Calculated properties

SrLa2Ag3Au3 (No. 189)
functional: r²SCAN
N(E) within ~0.2 eV of EF: 0.650 states/eV per atom

CsLiSe (No. 63)
functional: r²SCAN
theoretical lowest direct band-gap energy E_dir: 2.380 eV

BeZnTe2 (Cm)
functional: DFT-LDA
remark: doubtful: it includes the strain energy of another functional's geometry
energy relative to the Pna21 ordering: 17.90 meV/atom

As2Ga2S3Te3 (No. 160), (0001) biaxial strain, ε = +0.5%
functional: r²SCAN+rVV10
remark: doubtful: the average over energy may be far from the value at the Fermi level itself, and can even change the other way
N(E) within ~0.2 eV of EF: 0.119 states/eV per atom